When Li2BaSiSe4 (I-42m) is calculated with r2SCAN+rVV10, the Li-projected ⟨ω_ph⟩ is 274 cm^-1, the Ba-projected ⟨ω_ph⟩ is 88 cm^-1, the Si-projected ⟨ω_ph⟩ is 373 cm^-1 and the Se-projected ⟨ω_ph⟩ is 134 cm^-1.
When RbCON4H (P-1) is calculated with r²SCAN, the Rb-projected ⟨ω_ph⟩ is 74 cm^-1, the C-projected ⟨ω_ph⟩ is 962 cm^-1, the O-projected ⟨ω_ph⟩ is 467 cm^-1, the N-projected ⟨ω_ph⟩ is 706 cm^-1 and the H-projected ⟨ω_ph⟩ is 1674 cm^-1.
When KNa2BO3 (Pmmn) is calculated with r²SCAN, the K-projected ⟨ω_ph⟩ is 122 cm^-1, the Na-projected ⟨ω_ph⟩ is 224 cm^-1, the B-projected ⟨ω_ph⟩ is 887 cm^-1 and the O-projected ⟨ω_ph⟩ is 433 cm^-1.
We ran r²SCAN on strontium pyrotantalate (C2/m) and found that its Sr-projected ⟨ω_ph⟩ is 151 cm^-1, its Ta-projected ⟨ω_ph⟩ is 185 cm^-1 and its O-projected ⟨ω_ph⟩ is 430 cm^-1.
We ran r²SCAN on Ba2PbB6O12 (R-3c) and found that its Ba-projected ⟨ω_ph⟩ is 95 cm^-1, its Pb-projected ⟨ω_ph⟩ is 80 cm^-1, its B-projected ⟨ω_ph⟩ is 905 cm^-1 and its O-projected ⟨ω_ph⟩ is 503 cm^-1.
We ran r²SCAN on Cu2CdSnSeS3 (Cm) and found that its phonon band centre is 172 cm^-1, its Debye temperature from the mean lattice vibrational frequency is 330 K, its largest phonon band gap is 34 cm^-1, its zero-point energy is 32.0 meV atom⁻¹ and its heat capacity per unit mass at constant volume and 298 K is 0.348 J g⁻¹ K⁻¹.
We ran r2SCAN+rVV10 on CsHoZnSe3 (Cmcm) and found that its Cs-projected ⟨ω_ph⟩ is 58 cm^-1, its Ho-projected ⟨ω_ph⟩ is 101 cm^-1, its Zn-projected ⟨ω_ph⟩ is 144 cm^-1 and its Se-projected ⟨ω_ph⟩ is 141 cm^-1.
When manganese orthogermanate (Pbam) is calculated with r2SCAN+U, the Mn-projected ⟨ω_ph⟩ is 198 cm^-1, the Ge-projected ⟨ω_ph⟩ is 272 cm^-1 and the O-projected ⟨ω_ph⟩ is 447 cm^-1.
When Gd4Ru6O19 (I23) is calculated with r²SCAN, the phonon band centre is 358 cm^-1, the Debye temperature from the mean lattice vibrational frequency is 686 K, the largest phonon band gap is 65 cm^-1, the zero-point energy is 66.5 meV atom⁻¹ and the heat capacity per unit mass at constant volume and 298 K is 0.358 J g⁻¹ K⁻¹.
We ran r2SCAN+U on post-spinel trimanganese tetraoxide and found that its Mn-projected ⟨ω_ph⟩ is 237 cm^-1 and its O-projected ⟨ω_ph⟩ is 415 cm^-1.
We ran r²SCAN on barium hexafluoroiridate(IV) (R-3) and found that its Ba-projected ⟨ω_ph⟩ is 92 cm^-1, its Ir-projected ⟨ω_ph⟩ is 190 cm^-1 and its F-projected ⟨ω_ph⟩ is 310 cm^-1.
We ran r²SCAN on Zn2PdF6 (P-31m) and found that its Zn-projected ⟨ω_ph⟩ is 191 cm^-1, its Pd-projected ⟨ω_ph⟩ is 159 cm^-1 and its F-projected ⟨ω_ph⟩ is 288 cm^-1.